{"compound": "gas-phase reaction GeCl3(NHMe) → GeHCl3 + HN=CH2", "method": "transition-state theory on ωB97M-V//PBE0-D3(BJ)", "remark": "not checked against measurements", "log10 of the high-pressure rate constant in s⁻¹ (200 °C)": -22.8, "log10 of the high-pressure rate constant in s⁻¹ (300 °C)": -16.6, "log10 of the high-pressure rate constant in s⁻¹ (400 °C)": -12.2}
{"compound": "SiF4 adsorbed on 4H-SiC(0001), with one OH on each top Si atom", "system": "coverage 1.02 per nm², intact", "method": "r²SCAN+rVV10", "remark": "an idealized termination", "deformation energy of the surface [eV]": 0.02, "deformation energy of the adsorbate [eV]": 0.01, "interaction energy of the deformed adsorbate and surface [eV]": -0.36, "nonlocal dispersion term of the adsorption energy [eV]": -0.18, "zero-point energy change on adsorption [eV]": 0.02, "highest harmonic wavenumber of the adsorbate [cm-1]": 1024}
{"compound": "polar Pca2₁ Hf0.5Zr0.5O2 containing Mg on 3.12% of cation sites together with compensating O-site vacancies on 1.56% of O sites", "system": "(111) film, in-plane biaxial strain +1%, a single quasi-random Zr16Hf15MgO63 configuration", "method": "PBEsol", "remark": "not checked against measurements", "mean static permittivity (at fixed strain)": 25.3, "static permittivity normal to the film (at fixed strain)": 24.8, "mean optical permittivity": 5.24, "static permittivity along the long axis a (at fixed strain)": 21.7, "static permittivity along b (at fixed strain)": 27.6, "static permittivity along the polar axis c (at fixed strain)": 26.7}
{"compound": "additional F atom in a-WN", "system": "in one cell, at the highest saddle of the easiest endless path, with nearby atoms W 2.05, N 2.26, N 2.30, W 2.40, W 2.45 Å away", "method": "r²SCAN", "remark": "a learned potential made the glass", "imaginary vibrational frequency of F in the fixed host (lowest of three modes) [cm⁻¹]": 53, "vibrational frequency of F in the fixed host (middle of three modes) [cm⁻¹]": 410, "vibrational frequency of F in the fixed host (highest of three modes) [cm⁻¹]": 476}
{"compound": "gaseous Hf(NCO)2", "system": "name: bis(isocyanato)hafnium", "method": "r²SCAN-D4//ωB97X-D3(BJ)", "remark": "not checked against measurements", "vertical ionization energy [eV]": 7.55, "adiabatic ionization energy [eV]": 6.87, "vertical electron affinity [eV]": 1.11, "adiabatic electron affinity [eV]": 1.22, "anion vertical detachment energy [eV]": 1.50}
{"compound": "nickel disilicide", "space_group": "No. 225", "system": "(111) surface, outer planes as cut: Si/Ni/Si/Si at depths of 0.0/0.8/1.6/3.1 Å", "measured": "NiSi2 (Fm-3m): work function 5.03 eV", "method": "r²SCAN+rVV10//rev-vdW-DF2", "remark": "not checked against measurements", "work function [eV]": 4.73}
{"compound": "*Ti(CH2)(CH3) → *Ti(CH3) + *CH2 on the Si-terminated (111) facet of C54-TiSi2", "method": "harmonic transition-state theory on RPBE//rev-vdW-DF2", "log10 of the forward rate constant in s⁻¹ (200 °C)": 8.7, "log10 of the forward rate constant in s⁻¹ (300 °C)": 9.6, "log10 of the forward rate constant in s⁻¹ (400 °C)": 10.2, "log10 of the backward rate constant in s⁻¹ (300 °C, per site at unit coverages)": 7.8}
{"compound": "a shorted capacitor of polar (Pca21) HfO2 (001) between CoAl(110) electrodes", "system": "8 cation planes thick, CsCl-type CoAl strained to fit the film, abrupt single-domain model, polarization counted from cubic fluorite, at the interface that the polarization points away from", "method": "r²SCAN+rVV10", "remark": "not checked against measurements; the electrode is strained by up to 7.3%", "areal density of contacts from the film's O to the electrode's Al [per nm²]": 10.2, "shortest length of contacts from the film's O to the electrode's Al [Å]": 1.86, "mean length of contacts from the film's O to the electrode's Al [Å]": 1.92, "areal density of contacts from the film's O to the electrode's Co [per nm²]": 7.6, "shortest length of contacts from the film's O to the electrode's Co [Å]": 1.93, "mean length of contacts from the film's O to the electrode's Co [Å]": 1.99}
{"compound": "the reaction P2* → 2 P* on Al/Co-terminated CoAl(110)", "method": "optB88-vdW//rev-vdW-DF2", "remark": "the same calculation in rev-vdW-DF2 missed its lab check; the saddle has no imaginary mode on a rigid slab", "activation barrier from the adsorbed reactant [eV]": 0.15}
{"compound": "wurtzite GaN", "space_group": "P63mc", "system": "Ca on Ga's site next to Li on Ga's site, charge -2, Cs symmetry, local vibrational mode: the highest of 5 found about its light atoms, mainly a stretch of N-Li, in a phonon gap", "method": "HSE06 at r²SCAN's lattice", "remark": "its lab check passed, but had no case like this; the defect has a further local mode, which wasn't calculated; further local modes may be missing", "harmonic wavenumber [cm-1]": 496}
{"compound": "one Ag atom on free-standing monolayer 1H-WS2 with one S vacancy in the upper face", "system": "where it lands from below", "method": "r²SCAN+rVV10", "Bader charge of Ag [e]": 0.46, "Hirshfeld moment of Ag [μB]": 0.16, "net spin moment [μB]": 1, "shortest Ag-S distance [Å]": 2.62, "shortest Ag-W distance [Å]": 3.41}
{"compound": "C6* chain cleavage to CCCC* and C2* over Al/Rh-terminated RhAl(110)", "system": "chain-C6: a chain of bare carbon atoms", "method": "harmonic transition-state theory on rev-vdW-DF2", "remark": "this method missed its lab check on barriers", "log10 of the forward rate constant in s⁻¹ (200 °C)": -6.1, "log10 of the forward rate constant in s⁻¹ (300 °C)": -2.9, "log10 of the forward rate constant in s⁻¹ (400 °C)": -0.6, "log10 of the backward rate constant in s⁻¹ (300 °C, per site at unit coverages)": 0.4}
{"compound": "wurtzite AlN with substitutional Ca on 6.25% of cations, charge-compensated by N vacancies on 2.08% of the N sublattice", "system": "0 GPa, Al45Ca3N47 quasirandom supercell, single configuration", "method": "r²SCAN+rVV10", "volume per cation site [Å³]": 21.43, "c/a ratio": 1.587, "mean internal parameter u": 0.3880}
{"compound": "the gas-phase dissociative ionization e⁻ + Mo(CF3)Cl5 → Mo(CF3)Cl4 + Cl⁺ + 2 e⁻", "method": "B2GP-PLYP-D3(BJ)//ωB97X-D3(BJ)", "remark": "not checked against measurements", "thermochemical threshold energy at 0 K [eV]": 14.62}
{"compound": "amorphous Al2O3 surface bearing 7.2 OH groups per nm²", "system": "reaction [C6H6N]* + Ru(tmm)(CO)3 → [C6H6N]Ru(tmm)(CO)2* + CO (Ru(tmm)(CO)3 = tricarbonyl(trimethylenemethane)ruthenium) at a full inhibitor layer of aniline (bound by aniline + OH* → C6H6N* + H2O; 4.5 per nm²), less one molecule per cell,, 1.11 nm² slab cell, gas phase at 10 Pa", "method": "transition-state theory on r²SCAN+rVV10", "remark": "not checked against measurements; an unconfirmed saddle; one patch of a glass that a learned potential made; the slab has a lower form; with estimated vibrations", "log10 of the net rate per site in s⁻¹, ignoring competing reactions (150 °C)": -16.8, "log10 of the net rate per site in s⁻¹, ignoring competing reactions (250 °C)": -13.9, "log10 of the net rate per site in s⁻¹, ignoring competing reactions (350 °C)": -12.0}
{"compound": "gaseous Sn(acac)", "system": "name: (acetylacetonato)tin", "method": "ωB97M-V//ωB97X-D3(BJ)", "remark": "not checked against measurements", "vertical ionization energy [eV]": 5.79, "adiabatic ionization energy [eV]": 5.60, "vertical electron affinity [eV]": 0.01}